First-principles data

InGaZnO4 (amorphous), Ga atom (bonded to 4 O; 3.74 Å from the defect) at an O vacancy holding two H (charge 0; as two H on metals; the missing O was bonded to 3 In and 1 Zn; nearest metals In at 1.8 Å, Zn at 2.0 Å, In at 2.2 Å, In at 2.6 Å and Ga at 3.5 Å) | r2SCAN (remark: not checked against measurements; a learned potential made the glass; includes a lasting rearrangement of the glass; with the core hole its sign may differ) | ΔEB(Ga 1s, initial state) with respect to the pristine-film Ga average: -0.05 eV | Ga 1s binding energy shift in the initial-state approximation, relative to the same atom without the defect: -0.29 eV